{"formula": "zinc-blende boron monophosphide", "sg": "F4̄3m", "xc": "DFT-PBEsol", "computed band gap [eV]": 1.14, "expt.": "band gap 2.1 eV (zincblende, 300 K)"}
{"formula": "Cd₂ZnSeTe₂", "sg": "Imm2", "xc": "DFT (LDA)", "remark": "doubtful: it includes the strain energy of another functional's geometry", "formation energy [eV per atom]": -0.40}
{"formula": "BiAs₂Sb₃Se₄Te₅", "case": "nanosheet", "xc": "MACE-MPA-0 (machine-learned potential)", "energy of mixing from Bi3Sb3Se4Te5 and As3Sb3Se4Te5 as such sheets [meV/atom]": 7.993}
{"formula": "SrPb₂Al₃Ge₃H₃", "sg": "R3", "xc": "DFT-PBEsol", "elastic Debye temperature [K]": 201.2}
{"formula": "CdMnS₂(112̄0) surface", "sg": "R3m", "case": "4.1 Å slab", "xc": "DFT-PBE", "remark": "not the ground state", "largest spin moment on one atom [μB]": 4.269}
{"formula": "Nb₂CN(110) surface", "sg": "P4/mmm", "case": "8.8 Å slab", "xc": "DFT-PBE", "remark": "doubtful: it includes the strain energy of another functional's geometry", "surface energy [J/m²]": 1.23}
{"formula": "Sb₂STe₂", "sg": "C2/m", "xc": "DFT-PBE", "formation energy [eV per atom]": -0.13}
{"formula": "α-quartz silicon(IV) oxide(0001) surface", "case": "9.1 Å slab", "xc": "HSE06@PBE", "ionization potential [eV]": 9.76, "expt.": "SiO2 (amorphous): ionisation energy 9.4 eV"}